r²SCAN run on YP3O9 (P2_1/m, No. 11) finished: distance to the next valence band = 0.00 eV
r2SCAN+rVV10 run on MnInSn2S5 (P2_1, No. 4) finished: energy above hull = 111 meV/atom, cohesive energy = 3.78 eV/atom, density = 4.35 g/cm³, formation energy with spin-orbit coupling = -0.617 eV/atom
r²SCAN run on ScHf2Si2 (P4/mbm, No. 127) finished: computed band gap with spin-orbit coupling = 0.00 eV
r²SCAN run on ScNi2Zn2 (C2/m, No. 12) finished: width of hyperbolic range = 0.00 eV, mean interband ε2 from 800 to 2500 nm = 37